When the reaction O-Si(SiCl3)Cl2* + N2H4 → O-Si(SiCl3)Cl(NHNH2)* + HCl (co-reactant's ligand exchange; following O-H* + Si2Cl6 → O-Si(SiCl3)Cl2* + HCl; the grafted Si is bonded to one O of the surface; SiCl3 = trichlorosilyl) on α-cristobalite SiO₂(101) surface with 4.9 single silanol groups/nm² (A_cell = 1.63 nm²) is calculated with RPBE//r2SCAN+rVV10 (remark: r2SCAN+rVV10 missed its lab check on barriers; the saddle covers only part of the step), the E_act (adsorbed reactants → TS) is 0.73 eV, the ΔE‡ relative to separated reactants is 0.43 eV and the overall barrier for reaction and desorption, taken as the largest uphill energy difference from any earlier to any later state is 0.73 eV.
We ran rev-vdW-DF2//r2SCAN+rVV10 on the etch step F2(g) → F (on a further Ge) + F (on its neighbour Ge and a further Ge), with the surface's Ge-Ge parted (the first reaction of F2 near the Si-Ge back bond of (*Ge)2SiF2; once the site has reacted with 1 F2) on 2×1-reconstructed Si₀.₅Ge₀.₅(100) surface, one F per dimer atom (near the site: one Ge atom starts bonded to Si at 2.37, Ge at 2.43, Ge at 2.44, Ge at 2.44 Å, 1.22 nm² cell) (remark: r2SCAN+rVV10 missed its lab check on barriers; another bond may react more easily; one random arrangement of the alloy) and found that its E(TS) − E(adsorbed state) is 0.04 eV, its energy of the transition state relative to the isolated reactants is -0.10 eV, its reverse barrier is 4.37 eV and its overall energy barrier (largest energy rise from any state to any later state) is 0.04 eV.